{"formula": "Al2Te2S3", "sg": "C2/m", "xc": "rev-vdW-DF2", "calculated Eg [eV]": 0.74}
{"formula": "HBiSe2O6", "sg": "Cmc2_1", "xc": "HSE06+D3(BJ)", "calculated width of the largest electronic gap close to EF [eV]": 5.193, "calculated gap between the highest occupied and lowest unoccupied levels [eV]": 5.193}
{"formula": "Ba2AuAg3Sn4", "sg": "C222", "case": "Cs_Ba defect, 1 out of 6", "xc": "r2SCAN", "density of electronic states g(E) within roughly 0.4 eV on either side of the Fermi level [states/eV per atom]": 0.469}
{"formula": "LaBi2Sb2", "sg": "Cmcm", "case": "(001) face, film thickness 9.5 Å", "xc": "r2SCAN", "remark": "doubtful: it includes the strain energy of another functional's geometry", "γ_surf [J/m²]": 0.25}
{"formula": "SrAuSbSe3", "sg": "P2_1/m", "case": "(010) face, film thickness 8.0 Å", "xc": "HISS", "VBM depth below vacuum [eV]": 5.51}
{"formula": "VCr4Al", "sg": "F-43m", "case": "Fe_Cr defect, 1 out of 16", "xc": "r2SCAN", "cell length a [angstrom]": 6.662, "average distance from the dopant site to its 6 nearest neighbors [angstrom]": 2.360, "ΔV/V (per-atom volumes) [%]": -0.605}
{"formula": "Mg3LaAl8", "sg": "P3m1", "xc": "optB88-vdW", "density of electronic states g(E) within roughly 0.4 eV on either side of the Fermi level [states/eV per atom]": 0.419}
{"formula": "InGa4As5", "sg": "Cm", "case": "neutral Vac_As defect (site 2 of 5), 30-atom supercell, referenced to the pure elements", "xc": "SevenNet-l3i5 (machine-learned potential)", "defect formation enthalpy ΔHf [eV]": 2.62}
{"formula": "Nb6Mo5Co", "sg": "Immm", "xc": "r2SCAN", "ΔHf [eV atom⁻¹]": -0.09}
{"formula": "Sn2HgS3", "sg": "I4/mmm", "case": "(110) face, film thickness 11.5 Å", "xc": "vdW-DF-cx", "VBM depth below vacuum [eV]": 4.46}
{"formula": "InGeGaTe3", "sg": "P3m1", "case": "(11-20) face, film thickness 4.2 Å", "xc": "PBEsol", "γ_surf [J/m²]": 0.20}
{"formula": "beta-Si3N4", "experiment": "a = 7.608, c = 2.91 Å (β)", "xc": "HSE06", "cell length a [angstrom]": 7.599, "cell length c [angstrom]": 2.903}
{"formula": "Hf3S2Se2Te2", "sg": "C2", "case": "two-dimensional crystal, 1L nanosheet", "xc": "vdW-DF", "VBM depth below vacuum [eV]": 5.35}
{"formula": "B7N4P3", "sg": "Cm", "case": "sheet, 1 layer", "xc": "rVV10", "CBM depth below vacuum [eV]": 3.09}
{"formula": "Hf3Co2Cu3", "sg": "P31m", "case": "Ir_Co defect, 1 out of 6", "xc": "r2SCAN", "density of electronic states g(E) within roughly 0.4 eV on either side of the Fermi level [states/eV per atom]": 0.700}
{"formula": "HfTi3C2N2", "sg": "P4mm", "case": "(110) face, film thickness 8.7 Å", "xc": "HISS", "density of electronic states g(E) within roughly 0.2 eV on either side of the Fermi level [states/eV per atom]": 0.162}
{"formula": "HfSnSe4", "sg": "P-3m1", "case": "Cl_Se defect (next to 3 Sn), 1 out of 16", "xc": "r2SCAN+D3(BJ)", "calculated width of the largest electronic gap close to EF [eV]": 0.526, "calculated gap between the highest occupied and lowest unoccupied levels [eV]": 0.000}
{"formula": "AlSeO4F", "sg": "P-1", "case": "neutral F_i defect, 28-atom supercell, referenced to the pure elements", "xc": "optPBE-vdW", "remark": "doubtful: it includes the strain energy of another functional's geometry", "defect formation enthalpy ΔHf [eV]": 1.00}
{"formula": "SrLaPt2P2", "sg": "P-3m1", "xc": "r2SCAN+SOC", "remark": "doubtful: it includes the strain energy of another functional's geometry", "ΔHf [eV atom⁻¹]": -1.40}
{"formula": "Cd2Zn4S3Te3", "sg": "P3m1", "case": "Sb substituting for Cd (next to 3 S and 1 Te), 1 in 8", "xc": "r2SCAN0", "calculated width of the largest electronic gap close to EF [eV]": 1.717, "calculated gap between the highest occupied and lowest unoccupied levels [eV]": 1.717, "M_tot per cell [μ_B]": 1, "largest local spin magnetic moment μ_spin [μ_B]": 0.365}
{"formula": "YZrZn2", "sg": "Fm-3m", "case": "Sc substituting for Y, 1 in 8", "xc": "PBEsol", "density of electronic states g(E) within roughly 0.4 eV on either side of the Fermi level [states/eV per atom]": 0.891}
{"formula": "ZrPdSn", "sg": "Pnma", "case": "(001) surface, 11.8 Å film", "xc": "HSE06", "E_vac − EF [eV]": 4.71}
{"formula": "ScCuGa", "sg": "Pnma", "xc": "PET-MAD-S 1.6 (machine-learned potential)", "ΔHf [eV atom⁻¹]": -0.57}
{"formula": "LaYGa2Al2", "sg": "P-3m1", "xc": "r2SCAN", "density of electronic states g(E) within roughly 0.4 eV on either side of the Fermi level [states/eV per atom]": 0.495}
{"formula": "AgGa2Se4", "sg": "P-42m", "case": "In substituting for Ag, 1 in 4", "xc": "optB88-vdW", "remark": "doubtful: it includes the strain energy of another functional's geometry", "substitution energy [eV]": -1.62}
{"formula": "Bi2O2Se", "sg": "C2/c", "xc": "SevenNet-l3i5+D3(BJ) (machine-learned potential)", "B0 [GPa]": 71}
{"formula": "Ru4Co5Ir3", "sg": "C2", "xc": "r2SCAN", "remark": "doubtful: a missing or small moment may come from starting with too little spin, or none", "ΔHf [eV atom⁻¹]": 0.18}
{"formula": "Ca4Ga8SnGe3", "sg": "I4/mmm", "xc": "PET-MAD-S 1.6 (machine-learned potential)", "B0 [GPa]": 45}
{"formula": "CaCoMnGe2", "sg": "I-4m2", "case": "(100) face, film thickness 3.9 Å", "xc": "r2SCAN", "calculated Eg [eV]": 0.00}
{"formula": "MnNi2Ga3", "sg": "P4/mmm", "case": "(110) face, film thickness 5.8 Å", "xc": "HSE06", "remark": "doubtful: it includes the strain energy of another functional's geometry", "γ_surf [J/m²]": 1.10}
{"formula": "InGa2AlP4", "sg": "Pmm2", "case": "neutral Vac_Al defect, periodic cell with 32 atoms", "xc": "M08-SO", "remark": "doubtful: the run may have ended in a false, metastable or unconverged electronic or spin state", "calculated width of the largest electronic gap close to EF [eV]": 1.494, "calculated gap between the highest occupied and lowest unoccupied levels [eV]": 0.000, "M_tot per cell [μ_B]": 0.250, "largest local spin magnetic moment μ_spin [μ_B]": 0.077}
{"formula": "VMo4", "sg": "C2/m", "case": "(010) face, film thickness 6.6 Å", "xc": "r2SCAN", "mean NN distance [angstrom]": 2.619, "slab thickness d between the centres of the outermost atoms [angstrom]": 4.300, "shortest interatomic distance d_min [angstrom]": 2.613}